Calculated properties

With MACE-MPA-0 (machine-learned potential), we obtain for Mg4Sn3SiN8 in P3m1 a Voigt–Reuss–Hill shear modulus of 57.92 GPa, an E_VRH of 150.7 GPa, an elastic stiffness c11 of 217.1 GPa, an elastic stiffness c12 of 104.3 GPa, an elastic stiffness c13 of 80.84 GPa and an elastic stiffness c33 of 179.6 GPa.